Calculated properties

a-InZnO (In:Zn = 1:3), 12 non-hydroxyl O atoms (those within 4 Å of the defect) at interstitial H (charge -1; as a hydroxyl; nearest metals Zn at 2.3 Å, Zn at 2.4 Å, Zn at 2.5 Å, Zn at 2.5 Å and Zn at 2.5 Å) by DFT (r2SCAN) (remark: not checked against measurements; a learned potential made the glass; it may ionize in a larger cell; metals trap two of the electrons, and in HSE06 such forms are almost never as stable as charge +1; without the cell's charged background, about 0.2 eV higher per unit of positive charge) → average initial-state O 1s core-level binding energy shift relative to the same atoms in the defect-free structure 0.08 eV
amorphous oxide with a metal composition of In:Ga:Zn = 1:1:2, 11 non-hydroxyl O atoms (those within 4 Å of the defect) at interstitial H (charge +1; as a hydroxyl; nearest metals Zn at 2.4 Å, Zn at 2.4 Å, Zn at 2.5 Å, In at 2.7 Å and Zn at 2.8 Å) by DFT (r2SCAN) (remark: not checked against measurements; a learned potential made the glass; includes a lasting rearrangement of the glass; without the cell's charged background, about 0.2 eV higher per unit of positive charge) → average initial-state O 1s core-level binding energy shift relative to the same atoms in the defect-free structure -0.04 eV
non-crystalline Al₂O₃ layer over a non-crystalline InGa₃Zn₂O₈ underlayer, model's 6 O atoms bonded to two Al and one Ga in the amorphous Al2O3 in a stack by PBEsol on HSE06 geometries (remark: atoms' shifts narrowly missed their lab check; one small model of the interface) → average initial-state O 1s core-level shift relative to the mean binding energy inside the amorphous Al₂O₃ 0.50 eV, minimum initial-state O 1s core-level shift relative to the mean line inside the amorphous Al₂O₃ -0.07 eV, max. initial-state O 1s BE shift (vs. mean BE inside the a-Al₂O₃) 1.02 eV
amorphous oxide with a metal composition of In:Ga:Zn = 2:1:3, 17 O atoms (those within 4 Å of the defect) at an O vacancy holding two H (charge 0; as two H on metals; the missing O was bonded to 1 Ga and 3 Zn; nearest metals Zn at 1.9 Å, Zn at 2.0 Å, Zn at 2.5 Å, Ga at 3.2 Å and Zn at 3.3 Å) by DFT (r2SCAN) (remark: not checked against measurements; a learned potential made the glass) → average initial-state O 1s core-level binding energy shift relative to the same atoms in the defect-free structure -0.01 eV
amorphous oxide with a metal composition of In:Ga:Zn = 10:1:1, 10 O atoms (those within 4 Å of the defect) at an O vacancy (charge +2; the missing O was bonded to 2 In and 2 Zn; nearest metals Zn at 2.2 Å, In at 2.3 Å, In at 2.5 Å, Zn at 2.5 Å and In at 3.4 Å) by DFT (r2SCAN) (remark: not checked against measurements; a learned potential made the glass; without the cell's charged background, about 0.2 eV higher per unit of positive charge) → average initial-state O 1s core-level binding energy shift relative to the same atoms in the defect-free structure 0.05 eV
amorphous oxide with a metal composition of In:Ga:Zn = 2:1:1, 13 O atoms (those within 4 Å of the defect) at an O vacancy holding one H (charge -1; as H on metal; the missing O was bonded to 1 In, 1 Ga and 1 Zn; nearest metals Ga at 1.5 Å, In at 1.9 Å, Zn at 2.4 Å, Ga at 3.4 Å and Ga at 3.6 Å) by DFT (r2SCAN) (remark: not checked against measurements; a learned potential made the glass; it may ionize in a larger cell; metals trap two of the electrons, and in HSE06 such forms are almost never as stable as charge +1; without the cell's charged background, about 0.2 eV higher per unit of positive charge) → average initial-state O 1s core-level binding energy shift relative to the same atoms in the defect-free structure -0.07 eV
amorphous In-Ga-Zn oxide (In:Ga:Zn = 2:3:1), 10 O atoms (those within 4 Å of the defect) at an O vacancy (charge +2; the missing O was bonded to 2 In and 1 Ga; nearest metals In at 2.1 Å, In at 2.4 Å, Ga at 2.8 Å, Ga at 3.1 Å and Zn at 3.3 Å) by DFT (r2SCAN) (remark: not checked against measurements; a learned potential made the glass; includes a lasting rearrangement of the glass; without the cell's charged background, about 0.2 eV higher per unit of positive charge) → average initial-state O 1s core-level binding energy shift relative to the same atoms in the defect-free structure 0.01 eV
a-InGaO (In:Ga = 2:1), 16 non-hydroxyl O atoms (those within 4 Å of the defect) at an O vacancy holding two H (charge +2; as one H on metal and a hydroxyl; the missing O was bonded to 2 In and 2 Ga; nearest metals Ga at 1.8 Å, Ga at 1.9 Å, In at 2.7 Å, In at 3.2 Å and Ga at 3.5 Å) by DFT (r2SCAN) (remark: not checked against measurements; a learned potential made the glass; includes a lasting rearrangement of the glass; without the cell's charged background, about 0.2 eV higher per unit of positive charge) → average initial-state O 1s core-level binding energy shift relative to the same atoms in the defect-free structure 0.09 eV
amorphous oxide with a metal composition of In:Ga:Zn = 3:1:2, 12 non-hydroxyl O atoms (those within 4 Å of the defect) at interstitial H (charge +1; as a hydroxyl; nearest metals Zn at 2.3 Å, Zn at 2.5 Å, Zn at 2.8 Å, Ga at 3.1 Å and Zn at 3.1 Å) by DFT (r2SCAN) (remark: not checked against measurements; a learned potential made the glass; without the cell's charged background, about 0.2 eV higher per unit of positive charge) → average initial-state O 1s core-level binding energy shift relative to the same atoms in the defect-free structure -0.04 eV
a-InZnO (In:Zn = 1:1), 11 non-hydroxyl O atoms (those within 4 Å of the defect) at interstitial H (charge -1; as a hydroxyl; nearest metals In at 2.6 Å, In at 2.7 Å, In at 3.2 Å, In at 3.2 Å and In at 3.4 Å) by DFT (r2SCAN) (remark: not checked against measurements; a learned potential made the glass; it may ionize in a larger cell; metals trap two of the electrons, and in HSE06 such forms are almost never as stable as charge +1; without the cell's charged background, about 0.2 eV higher per unit of positive charge) → average initial-state O 1s core-level binding energy shift relative to the same atoms in the defect-free structure -0.19 eV
amorphous oxide with a metal composition of In:Ga:Zn = 1:3:2, 14 O atoms (those within 4 Å of the defect) at an O vacancy (charge 0; the missing O was bonded to 2 Ga and 1 Zn; nearest metals Ga at 1.5 Å, Ga at 1.6 Å, Zn at 1.9 Å, Ga at 3.5 Å and Zn at 3.5 Å) by DFT (r2SCAN) (remark: not checked against measurements; a learned potential made the glass) → average initial-state O 1s core-level binding energy shift relative to the same atoms in the defect-free structure 0.00 eV
a-InGaO (In:Ga = 1:1), 17 O atoms (those within 4 Å of the defect) at an O vacancy with one H 2.4 Å away (charge -1; as H on metal; the missing O was bonded to 1 In and 2 Ga; the metals nearest to the vacant site are Ga at 1.3 Å, In at 1.9 Å, Ga at 2.2 Å, Ga at 3.6 Å and In at 3.6 Å) by DFT (r2SCAN) (remark: not checked against measurements; a learned potential made the glass; metals trap two of the electrons, and in HSE06 such forms are almost never as stable as charge +1; without the cell's charged background, about 0.2 eV higher per unit of positive charge) → average initial-state O 1s core-level binding energy shift relative to the same atoms in the defect-free structure -0.08 eV